gas-phase reaction As(OH)3 → As(OH)2 + OH; r2SCAN-D4//PBE0-D3(BJ) (remark: not checked against measurements); BDE_298 372.0 kJ/mol
the gas-phase reaction SeMeF → SeMe + F; CCSD(T)//PBE0-D3(BJ); BDE_298 329.1 kJ/mol